{"compound": "Hg1 Rb1 Sc1 Te3", "space_group": "Cmcm, No. 63", "method": "r²SCAN", "remark": "without LO-TO splitting", "top optical phonon [cm-1]": 216}
{"compound": "ScMo2B4", "space_group": "Immm", "method": "r2SCAN with the coupling to phonons", "Sommerfeld coefficient γ in r2SCAN [mJ/(mol K²)]": 4.95}
{"compound": "Na2LiSb", "space_group": "P63/mmc", "method": "r2SCAN with independent particles and r2SCAN's gap", "electronic permittivity by independent particles": 7.23, "spread of the onset of absorption between polarisations [eV]": 0.58}
{"compound": "Ba2TiPoO6", "space_group": "Fm-3m", "method": "r2SCAN+rVV10", "net moment [μB/atom]": 0.00}